PBE predicts that orthorhombic TaVN$_{2}$ (100) (Imm2, No. 44) (film 4.3 angstroms in thickness) has a DOS near E$_{F}$ (about ±0.2 eV) of 1.089 states/eV per atom.

PBE gives the B$_\text{Si}$ defect (site 2 of 4) in triclinic SiO$_{2}$ (P1, No. 1) (1-in-8 replacement) a length of lattice vector a of 4.875 Å, a lattice parameter b of 6.811 Å, a lattice constant c of 7.090 Å, an avg. dopant–NN distance (4 neighbors) of 1.472 Å and an atomic volume change ΔΩ/Ω$_{0}$ of -7.667 %.